First-principles data

1. orthorhombic BaPt5Si2 [#71]: r²SCAN nearest neighbours (Pt–Si) 2.39 Å, nearest neighbours (Ba–Si) 3.33 Å
2. monoclinic ZrCo2B2 [#11]: r²SCAN formation energy -0.52 eV/atom